At the DFT-r2SCAN level, rhombohedral BaSn(BO₃)₂ (space group No. 148) shows a calculated smallest valence-to-conduction band separation at the same k-point of 4.82 eV.

At the DFT-HSE06 level, LuAcCl6 (space group C2) shows a calculated smallest valence-to-conduction band separation at the same k-point of 6.36 eV.

According to DFT-HSE06, hexagonal Ba₂SrI₆ (space group No. 189) has a calculated smallest valence-to-conduction band separation at the same k-point of 3.70 eV.

According to r2SCAN+rVV10, monoclinic PdRe₂O₈ (space group No. 12) has a calculated smallest valence-to-conduction band separation at the same k-point of 1.18 eV.

At the DFT-HSE06 level, triclinic Pb(BF₄)(PF₆) (space group No. 1) shows a calculated smallest valence-to-conduction band separation at the same k-point of 8.06 eV.

According to PBE0, ferruccite (NaBF4) (space group Cmcm) has a calculated smallest valence-to-conduction band separation at the same k-point of 11.26 eV and a ρ_calc of 2.47 g cm⁻³. Measurements on it find a density of 2.47 g/cm³ (orthorhombic, 293 K).

At the DFT-HSE06 level, SnClF (space group Pnma) shows a calculated smallest valence-to-conduction band separation at the same k-point of 4.28 eV.

At the DFT-HSE06 level, orthorhombic Sr₂CuF₆ (space group No. 64) shows a calculated smallest valence-to-conduction band separation at the same k-point of 5.95 eV.